DFT results

HSE06 predicts that Ba3CaLa2Nb2O12 in Pm has a formation energy of -3.2 eV/atom. PBEsol+SOC gives a (010) film of Zr2O (about 8 Å thick, with Sn for the outermost Zr) a workfunction of 4.2 eV.